## alpha-aluminium oxide, C_{O} center, total magnetic moment 0 μB for q = +6 and 1 μB for q = +5, metastable configuration at q = +5
DFT-r2SCAN results
remark: it has rearranged away from the named sites; one charge is never the lowest (negative U); the same atoms are lower as another defect; an unsure charge correction; such values missed their lab check
E(q = +6, R_eq of q = +5) − E(q = +6, R_eq of q = +6): 1.75 eV
Huang–Rhys factor in charge state +6, starting from the geometry of charge state +5: 38
ħΩ (charge +6, +6/+5 configuration coordinate): 39 meV
E(q = +5, R_eq of q = +6) − E(q = +5, R_eq of q = +5): 1.84 eV
Huang–Rhys factor in charge state +5, starting from the geometry of charge state +6: 38
ħΩ (charge +5, +6/+5 configuration coordinate): 43 meV

## low quartz (silicon dioxide), B_{Si}–Cu_{i} center, spin-polarized, total moment 1 μB at charge state +1 and 0 μB at charge state 0
DD-r²SCAN results
remark: such values missed their lab check
E(q = +1, R_eq of q = 0) − E(q = +1, R_eq of q = +1): 1.33 eV
E(q = 0, R_eq of q = +1) − E(q = 0, R_eq of q = 0): 1.36 eV

## 3C-SiC (F-43m), Au on Si's site, net spin 2 μB at charge +1 and 3 μB at charge 0
DFT-HSE06 results
remark: such values missed their lab check
E(q = +1, R_eq of q = 0) − E(q = +1, R_eq of q = +1): 0.21 eV
Huang–Rhys factor in charge state +1, starting from the geometry of charge state 0: 3.0
ħΩ (charge +1, +1/0 configuration coordinate): 57 meV
E(q = 0, R_eq of q = +1) − E(q = 0, R_eq of q = 0): 0.23 eV
Huang–Rhys factor in charge state 0, starting from the geometry of charge state +1: 3.1
ħΩ (charge 0, +1/0 configuration coordinate): 61 meV

## aluminum nitride (AlN), Mg_{Al}–V_{Al} center, spin-polarized, total moment 3 μB at charge state -1 and 2 μB at charge state -2
DFT-HSE06 results
remark: the spin is unsure; the pair isn't bound at some charges; such values missed their lab check
E(q = -1, R_eq of q = -2) − E(q = -1, R_eq of q = -1): 0.60 eV
Huang–Rhys factor in charge state -1, starting from the geometry of charge state -2: 9.0
ħΩ (charge -1, -1/-2 configuration coordinate): 55 meV
E(q = -2, R_eq of q = -1) − E(q = -2, R_eq of q = -2): 0.62 eV
Huang–Rhys factor in charge state -2, starting from the geometry of charge state -1: 8.6
ħΩ (charge -2, -1/-2 configuration coordinate): 61 meV